Simulation summary

formula & space group & case & functional & remark & result \\
\hline
Al2BGaP4 & P3m1 & neutral V_B, 32-atom cell & r²SCAN & - & total magnetic moment per cell 1.004 Bohr magnetons; largest on-site spin moment 0.230 Bohr magnetons \\
Al3B2InP6 & P3m1 & Si_Al (site 1 of 3), 1 in 9 & B3PW91 & doubtful: the moment doesn't fit the electron count, so bands are partly filled on this k-mesh & total magnetic moment per cell 0.500 Bohr magnetons; largest on-site spin moment 0.018 Bohr magnetons \\
beta-zirconium molybdate & - & Ta_Zr, 1 in 4 & PBEsol & doubtful: the moment doesn't fit the electron count, so bands are partly filled on this k-mesh & total magnetic moment per cell 0.554 Bohr magnetons; largest on-site spin moment 0.057 Bohr magnetons \\
Ga2PtZr2 & P4/mbm & vanadium-on-Zr substitution, 1 in 12 & PBEsol & doubtful & total magnetic moment per cell 1.05 Bohr magnetons \\
Bi2Ge3O9 & P63/m & Ga substituting for Ge, 1 in 6 & PBEsol & doubtful & total magnetic moment per cell 0.412 Bohr magnetons; largest on-site spin moment 0.038 Bohr magnetons \\
BaHfV2O8 & P-3m1 & N substituting for O (3-fold site), 12.5% N & r²SCAN & - & total magnetic moment per cell 1 Bohr magnetons; largest on-site spin moment 0.628 Bohr magnetons \\
Cl3INV & - & S_Cl (site 3 of 3) in a sheet, 8.33% S & LDA & - & total magnetic moment per cell 1.002 Bohr magnetons; largest on-site spin moment 0.283 Bohr magnetons \\
Cl3H2ILa2 & P3m1 & neutral La_i, 32-atom cell & PBEsol+D3(BJ) & doubtful: the moment doesn't fit the electron count, so bands are partly filled on this k-mesh & total magnetic moment per cell 2.791 Bohr magnetons; largest on-site spin moment 0.888 Bohr magnetons \\
Sc7AlN8 & Pmmm & neutral Sc vacancy (site 2 of 4), 32-atom cell & r²SCAN & doubtful: the moment doesn't fit the electron count, so bands are partly filled on this k-mesh & total magnetic moment per cell 1.855 Bohr magnetons; largest on-site spin moment 0.306 Bohr magnetons \\
FeGaAl & I4mm & neutral Al-on-Fe antisite, 27-atom cell & r2SCAN+rVV10 & doubtful & total magnetic moment per cell 0.206 Bohr magnetons; largest on-site spin moment 1.093 Bohr magnetons \\
copper metasilicate & Pmma & Ti_Si, 25% Ti & mBEEF & not the ground state & total magnetic moment per cell 4 Bohr magnetons; largest on-site spin moment 0.708 Bohr magnetons \\
Li2Cu2TeO6 & C2/m & Cd substituting for Li, 1 in 8 & PBEsol & doubtful & total magnetic moment per cell 0.049 Bohr magnetons; largest on-site spin moment 0.519 Bohr magnetons \\
beta-strontium orthosilicate & - & Re_Sr (17-fold site), 1 in 16 & MS-PBEl & - & total magnetic moment per cell 3 Bohr magnetons; largest on-site spin moment 2.456 Bohr magnetons \\
Cd3Mg2S4Se & R3m & Mn_Cd (site 3 of 3), 16.7% Mn & PBEsol & - & total magnetic moment per cell 5 Bohr magnetons; largest on-site spin moment 4.253 Bohr magnetons \\
SSeZr & Pm & Ta_Zr (next to 4 S and 2 Se), 1 in 8 & HSE06+D3(BJ) & doubtful & total magnetic moment per cell 0.500 Bohr magnetons; largest on-site spin moment 0.192 Bohr magnetons \\
O6Ta2Ti & C2/m & N_O (site 4 of 5), 8.33% N & HISS & - & total magnetic moment per cell 3 Bohr magnetons; largest on-site spin moment 0.818 Bohr magnetons \\